First-principles data

| Formula | Space group | Theory | Remark | Maximum zone-center phonon frequency (no LO-TO splitting) [cm^-1] |
|---|---|---|---|---|
| Ba5ZnIn2 | Pbam | DFT (PBEsol) | without LO-TO splitting | 121 |
| LaZn2GaAl | Imm2 | DFT (PBEsol) | without LO-TO splitting | 269 |
| LaNiGeN | P4/nmm | DFT (PBEsol) | without LO-TO splitting | 605 |
| ordered In0.8Al0.2P | I-4m2 | DFT (PBEsol) | without LO-TO splitting | 406 |
| Hf6GaBi2 | P-62m | DFT (PBEsol) | without LO-TO splitting | 274 |
| ordered Mg0.2Zn0.8Zr | P4/mmm | PET-OMat-S (machine-learned potential) | without LO-TO splitting | 259 |
| NiAl5 | P-3m1 | MACE-MPA-0 (machine-learned potential) | without LO-TO splitting | 302 |
| Ta4Ir5Zn | P4/mmm | PET-OMat-S (machine-learned potential) | without LO-TO splitting | 203 |
| Rh2Co3Ni | P3m1 | SevenNet-0 (machine-learned potential) | without LO-TO splitting | 311 |
| Cu2InSeS2 | Cc | DFT (PBEsol) | without LO-TO splitting | 321 |
| In3Se2 | Fdd2 | DFT (PBEsol) | without LO-TO splitting | 155 |
| FrICl2 | R-3m | SG4 | without LO-TO splitting | 264 |
| Sr2Pt2Al3 | C2/m | MACE-MPA-0 (machine-learned potential) | without LO-TO splitting | 293 |
| Mo2RuTe4 | P-1 | DFT (PBEsol) | without LO-TO splitting | 290 |
| TaNbCo | Fmmm | DFT (PBEsol) | without LO-TO splitting | 327 |
| Ta3W2Mo | P2/m | MACE-MPA-0 (machine-learned potential) | without LO-TO splitting | 205 |
| TiFeCoSn | F-43m | MACE-MPA-0 (machine-learned potential) | without LO-TO splitting | 234 |
| RhCo5Ni | R3m | DFT (PBEsol) | without LO-TO splitting | 289 |
| CsCuBr3 | I4/mmm | DFT (PBEsol) | without LO-TO splitting | 288 |
| TiTaW2 | F-43m | EAM (force field) | without LO-TO splitting | 266 |
| MgHg3S3Se | R3m | PET-MAD-S 1.6 (machine-learned potential) | without LO-TO splitting | 349 |
| Nb2FeGa3 | P63/mmc | DFT (PBEsol) | without LO-TO splitting | 364 |
| Rb2Hg2SnI4 | I4/mmm | MACE-MPA-0 (machine-learned potential) | without LO-TO splitting | 98 |
| Fe4Al3Si | P4/mmm | PET-OMat-S (machine-learned potential) | without LO-TO splitting | 364 |